Q: What does PBEsol + Boltzmann transport with a constant mean free path give for Y2BiO2 (#139) (r2SCAN structure) (remark: not checked against measurements)?
A: The [ρ(B) − ρ(0)]/ρ(0) (orbital, B ⊥ J, mean of three axes, Bλ = 100 T nm) is 0.48 %, the [ρ(B) − ρ(0)]/ρ(0) (orbital, B ⊥ J, mean of three axes, Bλ = 1000 T nm) is 21 %, the orbital contribution to the longitudinal magnetoresistance at Bλ = 100 T nm, averaged over x, y and z is 0.19 % and the orbital contribution to the longitudinal magnetoresistance at Bλ = 1000 T nm, averaged over x, y and z is 5.8 %.